First-principles data

- h-BN (space group P6$_{3}$/mmc, hexagonal), $\mathrm{B_{N}}$-$\mathrm{H_{i}}$, at the measured lattice, charge 0, spin 1/2, about Cs symmetry, nucleus: B with 1 H at 1.24 Å and 3 B at 1.59 to 1.69 Å, part of the defect and with the most spin: DD-PBE0 on HSE06 geometries isotropic hyperfine parameter a for ¹¹B 36.8 MHz, ¹¹B anisotropic hyperfine constant b (A∥ = a + 2b) 32.7 MHz, nuclear quadrupole coupling constant of ¹¹B -3.61 MHz, atomic spin population (Voronoi partitioning) 0.416 electrons